Simulation summary

| Formula | Symmetry | Method | Remark | Formation energy referenced to the Pmn21 phases of InGaSb2 and InAlSb2 [meV per atom] |
|---|---|---|---|---|
| In2AlGaSb4 | Pm, No. 6 | HSE | doubtful: it includes the strain energy of another functional's geometry | 0.684 |